| compound | system | method | remark | result |
|---|---|---|---|---|
| otherwise clean silicon (001)-(2×1) surface whose top atomic layer is germanium | reaction GeCl3* → GeCl2* + Cl* (decomposition of an adsorbed fragment; the group's Cl moves to a surface Ge atom that is two bonds from its site, and its Ge atom bonds to a surface Ge atom that is two bonds from its site) at the two atoms of one dimer (Ge-GeCl3 and Ge-Cl), 2.36 nm² cell | r²SCAN+rVV10 | this method missed its lab check on barriers; a state with two lone dangling bonds may have a lower, spin-polarized form; may be too high, as neighbouring dimers tilt alike at a saddle | activation barrier 0.68 eV; reverse barrier height E_b,rev 0.89 eV |
| (111) surface of CaF2 | ligand transfer F* + TiCl4 → Cl* + TiFCl3, which hands Cl to a top Ca atom (originally bonded to 7 F), 1.52 nm² cell | HSE06-D3(BJ)//r²SCAN+rVV10 | r2SCAN+rVV10 missed its lab check on barriers; a higher saddle may lie on the way | activation barrier relative to the adsorbed state 0.64 eV; transition-state energy relative to the separated reactants -0.66 eV; reverse activation barrier relative to the adsorbed products 1.03 eV |